Calculated properties

| Crystal | Space group | Method | DOS(EF) [per eV per atom] |
|---|---|---|---|
| bcc platinum | - | r2SCAN | 0.89 |
| monoclinic Ba₂IrS | P2₁/m | r2SCAN+rVV10 | 0.23 |